Simulation summary

We ran r²SCAN on Ag_Cu in Al6Cu2Ru (P-3m1) (1/8 substitution) and found that its near-Fermi-level density of states (DOS, window half-width ≈ 0.4 eV) is 0.362 states/eV per atom.

When SnZnCu2Se3Te (Cm) is calculated with HSE12, the near-Fermi-level density of states (DOS, window half-width ≈ 0.4 eV) is 0.006 states/eV per atom.

We ran r²SCAN on V_Pd⁰ (site 5 of 5) in Pd12La3Ca (P4/mmm) (simulation box of 32 atoms) and found that its near-Fermi-level density of states (DOS, window half-width ≈ 0.4 eV) is 0.403 states/eV per atom.

We ran HSE06 on Cu_Co in Co2BaP4 (I4/mmm) (1/8 substitution) and found that its near-Fermi-level density of states (DOS, window half-width ≈ 0.4 eV) is 0.367 states/eV per atom.

When ordered WVS2.5Se1.5 (P3m1) is calculated with optB88-vdW, the near-Fermi-level density of states (DOS, window half-width ≈ 0.4 eV) is 0.253 states/eV per atom, the spin polarization around the Fermi energy is -31.09 % and the largest atomic spin magnetic moment is 0.905 μB.

We ran HSE06 on Zn3Au3Ti (R-3) and found that its near-Fermi-level density of states (DOS, window half-width ≈ 0.4 eV) is 0.240 states/eV per atom, its spin polarization around the Fermi energy is 2.93 % and its largest atomic spin magnetic moment is 0.972 μB.

We ran r²SCAN on Au_Pt in a sheet of PdPtTe3S (1/4 substitution) and found that its near-Fermi-level density of states (DOS, window half-width ≈ 0.4 eV) is 0.431 states/eV per atom.

We ran optB88-vdW on As4Te3 (C2/m) and found that its near-Fermi-level density of states (DOS, window half-width ≈ 0.4 eV) is 0.190 states/eV per atom.

When Al_Zn in B2 ZnSc (1/16 substitution) is calculated with r²SCAN, the near-Fermi-level density of states (DOS, window half-width ≈ 0.4 eV) is 0.724 states/eV per atom.

When V_W⁰ in WTaS4 (P-6m2) (simulation box of 24 atoms) is calculated with LDA, the near-Fermi-level density of states (DOS, window half-width ≈ 0.4 eV) is 0.639 states/eV per atom.

When ordered PtSe1.4S0.2Te0.4 (P1) (intermediate defect pair) is calculated with LDA, the near-Fermi-level density of states (DOS, window half-width ≈ 0.4 eV) is 0.302 states/eV per atom.

When Pd5Sc4Y (P4/mmm) is calculated with MS-PBEl, the near-Fermi-level density of states (DOS, window half-width ≈ 0.4 eV) is 0.599 states/eV per atom.

When a neutral C vacancy (site 1 of 5) in Nb2Si3C5 (P3m1) (40-atom cell) is calculated with vdW-DF-C09, the near-Fermi-level density of states (DOS, window half-width ≈ 0.4 eV) is 0.330 states/eV per atom.

When ordered WS0.5Te1.5 (Pm) is calculated with r2SCAN+rVV10, the near-Fermi-level density of states (DOS, window half-width ≈ 0.4 eV) is 0.216 states/eV per atom.

When Si_Ga in GaPt3O8 (R-3m) (1/4 substitution) is calculated with BEEF-vdW, the near-Fermi-level density of states (DOS, window half-width ≈ 0.4 eV) is 0.550 states/eV per atom.

When Ti2Si3Ge (C2) is calculated with vdW-DF2, the near-Fermi-level density of states (DOS, window half-width ≈ 0.4 eV) is 0.374 states/eV per atom.